Computed values

Calculations on Sn on Si's site next to interstitial O in α-quartz SiO2 (P3221) (charge +1, spin 1/2, about C1 symmetry, nucleus: O with 1 O at 1.32 Å and 1 Si at 1.74 Å, 1.32 Å from the atom with the most spin) with HSE06 yield a ¹⁷O Fermi contact term of -36.2 MHz, an anisotropic ¹⁷O hyperfine coupling constant b (A∥ = a + 2b) of -72.7 MHz, a ¹⁷O quadrupole coupling constant of -13.2 MHz, a η_EFG of 0.53, a net unpaired spin inside the atomic Voronoi polyhedron of 0.395 electrons and a site-projected net spin of s character (PAW sphere) of 0.007 electrons.